SnV4C2Sb (space group P-6m2, hexagonal) was studied in r2SCAN, where its electrons per atom (filled shells, V 3d) equals 3.9, its band centre from the Fermi level (filled shells, V 3d) equals -2.53 eV, its electrons per atom (filled shells, Sn 5s) equals 1.4, its band centre from the Fermi level (filled shells, Sn 5s) equals -7.84 eV, its electrons per atom (filled shells, Sn 5p) equals 2.8 and its band centre from the Fermi level (filled shells, Sn 5p) equals -3.81 eV. SrLaPd4In2 (space group P-6m2) was studied in r2SCAN, where its electrons per atom (filled shells, La 5d) equals 2.0, its band centre from the Fermi level (filled shells, La 5d) equals -2.51 eV, its electrons per atom (filled shells, La 4f) equals 0.2, its band centre from the Fermi level (filled shells, La 4f) equals -2.42 eV, its electrons per atom (filled shells, Pd 4d) equals 9.4 and its band centre from the Fermi level (filled shells, Pd 4d) equals -2.99 eV.